{"compound": "AlN", "system": "Al-site Ti adjacent to a H interstitial defect (Ti_Al–Hᵢ), charge state -1, total spin 1/2, point group approx. Cs", "method": "PBEsol on HSE06 geometries", "total net spin on aluminum atoms [electrons]": 0.09, "total net spin on hydrogen atoms [electrons]": 0.05, "total net spin on nitrogen atoms [electrons]": 0.11, "total net spin on titanium atoms [electrons]": 0.75}
{"compound": "sapphire (Al₂O₃)", "system": "Al-site Ga adjacent to a Cu interstitial defect (Ga_Al–Cuᵢ), +3 charge state, S = 1, near-C1 symmetry", "method": "r²SCAN on HSE06 geometries", "total net spin on aluminum atoms [electrons]": -0.01, "total net spin on copper atoms [electrons]": 0.94, "total net spin on gallium atoms [electrons]": 0.00, "total net spin on oxygen atoms [electrons]": 1.06}
{"compound": "ordered Hf₀.₅Zr₀.₅O₂", "space_group": "No. 7", "system": "Hf-site Al adjacent to Hf-site Sc (Al_Hf–Sc_Hf), ferroelectric orthorhombic phase with alternating (001) planes of Hf and Zr, q = -1, S = 1/2, near-C1 symmetry", "method": "HSE06 hybrid DFT", "remark": "this charge is never the stable one", "total net spin on aluminum atoms [electrons]": -0.01, "total net spin on hafnium atoms [electrons]": 0.00, "total net spin on oxygen atoms [electrons]": 1.02, "total net spin on scandium atoms [electrons]": 0.00, "total net spin on zirconium atoms [electrons]": -0.01}